DFT results

We ran DFT (r2SCAN) on 1T-PtSe2 [P-3m1] (+1.5% biaxial strain in the (0001) plane, other dimensions held) and found that its density of states within about 0.2 eV of the Fermi level is 0.198 states/eV per atom and its mean Fermi velocity is 4.545 10⁵ m/s.

When rhombohedral GaTaCGe [R3m] is calculated with revPBE, the density of states within about 0.2 eV of the Fermi level is 0.499 states/eV per atom and the mean Fermi velocity is 4.468 10⁵ m/s.

We ran SCAN on tetragonal SrPdZnGe2 [I-4m2] (uniaxially strained by +3% along [100]) and found that its density of states within about 0.2 eV of the Fermi level is 0.333 states/eV per atom.

We ran MS2 on rhombohedral Ag4AsCl [R-3m] and found that its density of states within about 0.2 eV of the Fermi level is 0.188 states/eV per atom.

When orthorhombic Nb2AsP [Imm2] is calculated with RPBE (remark: doubtful), the density of states within about 0.2 eV of the Fermi level is 0.171 states/eV per atom.

When orthorhombic TaLi2 [Cmmm] is calculated with DFT (PBE), the density of states within about 0.2 eV of the Fermi level is 0.529 states/eV per atom.

When D022 VNi3 [I4/mmm] is calculated with DFT (LDA), the density of states within about 0.2 eV of the Fermi level is 0.663 states/eV per atom and the mean Fermi velocity is 2.744 10⁵ m/s.

We ran DFT (PBE) on MnP-type nickel monosilicide (uniaxially strained by -0.5% along [010]) and found that its density of states within about 0.2 eV of the Fermi level is 0.249 states/eV per atom.

We ran WC on cubic Au3Ge [Fm-3m] (at 15 GPa) and found that its density of states within about 0.2 eV of the Fermi level is 0.163 states/eV per atom and its mean Fermi velocity is 12.88 10⁵ m/s.

We ran DFT (PBE) on cubic MgTaO3 [Pm-3m] and found that its density of states within about 0.2 eV of the Fermi level is 0.313 states/eV per atom, its shear modulus (Hill average) is 39.94 GPa, its Young's modulus (Hill average) is 112.2 GPa, its elastic constant C11 is 382.4 GPa, its elastic constant C12 is 101.2 GPa and its elastic constant C44 is 10.81 GPa.

When hexagonal WTiSe2Te2 [P-6m2] ((0001) plane strained biaxially by +1%) is calculated with PBE+rVV10L (remark: doubtful: the average over energy may be far from the value at the Fermi level itself, and can even change the other way), the density of states within about 0.2 eV of the Fermi level is 0.510 states/eV per atom.

When Ta2Nb3P5 [R-3m] is calculated with DFT (LDA), the density of states within about 0.2 eV of the Fermi level is 0.689 states/eV per atom.

We ran MS2 on monoclinic Pt3S2Se4 [Cm] (uniaxially strained by +2% along [001]) and found that its density of states within about 0.2 eV of the Fermi level is 0.113 states/eV per atom.

When hcp scandium [P6_3/mmc] is calculated with DFT (PBE), the density of states within about 0.2 eV of the Fermi level is 2.002 states/eV per atom and the mean Fermi velocity is 2.321 10⁵ m/s.

When cubic lanthanum trihydride is calculated with LDA (VWN) (remark: doubtful), the density of states within about 0.2 eV of the Fermi level is 0.037 states/eV per atom.

We ran DFT (PBEsol) on a 2D form of PbCrTe3 and found that its density of states within about 0.2 eV of the Fermi level is 0.461 states/eV per atom, its spin polarisation near the Fermi level is -0.59 % and its largest spin moment on one atom is 2.883 μB.

We ran DFT (PBEsol) on B19′ NiTi ((010) plane strained biaxially by -4.5%) and found that its density of states within about 0.2 eV of the Fermi level is 0.879 states/eV per atom, its mean Fermi velocity is 1.877 10⁵ m/s, its energy relative to the unstrained cell is 37.23 meV/atom and its mean in-plane stress, positive in tension is -10.27 GPa.

When tetragonal W2CoAl5 [P4/mmm] (uniaxially strained by +0.5% along [100]) is calculated with PW91, the density of states within about 0.2 eV of the Fermi level is 0.410 states/eV per atom, the spin polarisation near the Fermi level is -54.21 %, the largest spin moment on one atom is 1.241 μB, the energy relative to the unstrained cell is 0.169 meV/atom and the uniaxial stress, positive in tension is 0.740 GPa.

When orthorhombic Ti2SeS [Pmm2] ((010) plane strained biaxially by +1.2%) is calculated with DFT (PBEsol) (remark: doubtful), the density of states within about 0.2 eV of the Fermi level is 0.193 states/eV per atom.

We ran DFT (r2SCAN) on CrMoN2 [P63/mmc] (remark: doubtful) and found that its density of states within about 0.2 eV of the Fermi level is 0.577 states/eV per atom.

We ran DFT (PBE) on trigonal RuCoNiSi6 [P3m1] and found that its density of states within about 0.2 eV of the Fermi level is 0.372 states/eV per atom.

We ran DFT (r2SCAN) on hexagonal Au4InGe [P-6m2] and found that its density of states within about 0.2 eV of the Fermi level is 0.311 states/eV per atom.

When monoclinic CoNi3Ge4 [Pm] (uniaxially strained by -3% along [001]) is calculated with DFT (PBEsol), the density of states within about 0.2 eV of the Fermi level is 0.339 states/eV per atom, the energy relative to the unstrained cell is 4.753 meV/atom and the uniaxial stress, positive in tension is -3.819 GPa.

We ran LAK on hexagonal Ti2Ga [P6_3/mmc] and found that its density of states within about 0.2 eV of the Fermi level is 1.017 states/eV per atom.

When tetragonal cupric oxide [P4_2/mmc] ((001) plane strained biaxially by -2.25%) is calculated with DFT (r2SCAN), the density of states within about 0.2 eV of the Fermi level is 0.554 states/eV per atom and the mean Fermi velocity is 2.999 10⁵ m/s.

When NiAs-type SnCu (uniaxially strained by -3% along [0001]) is calculated with r²SCAN+SOC, the density of states within about 0.2 eV of the Fermi level is 0.307 states/eV per atom, the mean Fermi velocity is 11.93 10⁵ m/s and the uniaxial stress, positive in tension is -4.851 GPa.

We ran optB88-vdW on trigonal TaSSe [P3m1] and found that its density of states within about 0.2 eV of the Fermi level is 0.564 states/eV per atom and its mean Fermi velocity is 4.695 10⁵ m/s.

We ran DFT (PBEsol) on orthorhombic HfTi3Si4 [Pmmm] (uniaxially strained by -2.25% along [001], zero transverse strain) and found that its density of states within about 0.2 eV of the Fermi level is 0.524 states/eV per atom, its energy relative to the unstrained cell is 6.420 meV/atom and its uniaxial stress, positive in tension is -6.272 GPa.

We ran RPBE on monoclinic Mo3Ag [P2/m] (uniaxially strained by +1.5% along [100]) and found that its density of states within about 0.2 eV of the Fermi level is 0.778 states/eV per atom, its energy relative to the unstrained cell is 1.484 meV/atom and its uniaxial stress, positive in tension is 1.795 GPa.

When tetragonal Ba2TaSnO6 [P4/mmm] is calculated with DFT (PBE) (remark: doubtful), the density of states within about 0.2 eV of the Fermi level is 0.065 states/eV per atom.

When rock salt hafnium nitride is calculated with PW91, the density of states within about 0.2 eV of the Fermi level is 0.315 states/eV per atom and the mean Fermi velocity is 10.58 10⁵ m/s.

When tetragonal RuCuAl4 [P4/mmm] (ε_biax = +1.5% in the (110) plane, all other strains zero) is calculated with SCAN, the density of states within about 0.2 eV of the Fermi level is 0.338 states/eV per atom.